Within r2SCAN+U, Tb2Co(SO4)2(TeO3)2 (P-1) is found to have a sizes of spin moments without 4f moments (with spin-orbit coupling, Co) of 2.63 μB and a net spin moment without 4f moments (with spin-orbit coupling) of 3.00 μB per formula unit.

PaHo2Rb2Se6 (C2/m, #12) was studied in r2SCAN+rVV10, where its sizes of spin moments without 4f moments (with spin-orbit coupling, Pa) equals 0.88 μB and its net spin moment without 4f moments (with spin-orbit coupling) equals 0.89 μB per formula unit.

Within r2SCAN+rVV10, NpSm3Tl3S8 (R-3m, #166) is found to have a sizes of spin moments without 4f moments (with spin-orbit coupling, Np) of 2.80 μB.

Within r2SCAN+rVV10, PuPmNa2Te4 (P2/m, #10) is found to have a sizes of spin moments without 4f moments (with spin-orbit coupling, Pu) of 4.79 μB.